Calculated properties

| Formula | Case | Method | Remark | Adsorption free energy in the harmonic approximation at 200 °C and 10 Pa [eV] | Adsorption free energy in the harmonic approximation at 300 °C and 10 Pa [eV] | Adsorption free energy in the harmonic approximation at 400 °C and 10 Pa [eV] |
|---|---|---|---|---|---|---|
| CH3C(CH3)O adsorbed on Si/Ti-terminated C54-TiSi2(131) (axes a < b < c) | - | r2SCAN+rVV10//rev-vdW-DF2 | the same calculation in rev-vdW-DF2 missed its lab check on binding energies | -0.68 | -0.39 | -0.10 |
| CH3C(O)CHO_ads on copper (111) | - | r2SCAN+rVV10//rev-vdW-DF2 | the same calculation in rev-vdW-DF2 missed its lab check on binding energies | -0.24 | 0.05 | 0.34 |
| AlHBr2_ads on molybdenum (110) | - | r2SCAN+rVV10//rev-vdW-DF2 | the same calculation in rev-vdW-DF2 missed its lab check on binding energies; some starts fell apart, so it may be short-lived | -1.93 | -1.67 | -1.41 |
| CH3CCH adsorbed on Si-terminated tetragonal MoSi2(112) | - | r2SCAN+rVV10//rev-vdW-DF2 | the same calculation in rev-vdW-DF2 missed its lab check on binding energies | -0.95 | -0.67 | -0.39 |
| Ru(cod)(CO)3 adsorbed on Ru(0001) | cod: 1,5-cyclooctadiene | rev-vdW-DF2 | this method missed its lab check on binding energies; a ligand is bound by another atom than usual | -2.53 | -2.19 | -1.85 |
| CH3OH_ads on iridium (111) | - | optB88-vdW//rev-vdW-DF2 | the same calculation in rev-vdW-DF2 missed its lab check on binding energies | 0.49 | 0.73 | 0.96 |
| Rh(CH2CHCHCH2)Cp adsorbed on Rh(111) | - | optB88-vdW//rev-vdW-DF2 | the same calculation in rev-vdW-DF2 missed its lab check on binding energies; some starts fell apart, so it may be short-lived | -1.49 | -1.22 | -0.94 |
| cod adsorbed on Si-terminated IrSi(011) (axes b < a < c) | cod: 1,5-cyclooctadiene | optB88-vdW//rev-vdW-DF2 | the same calculation in rev-vdW-DF2 missed its lab check on binding energies | -0.13 | 0.19 | 0.50 |
| SiH4(ads) on Si-terminated WSi2(112), tetragonal phase | - | r2SCAN+rVV10//rev-vdW-DF2 | the same calculation in rev-vdW-DF2 missed its lab check on binding energies | 0.69 | 0.86 | 1.04 |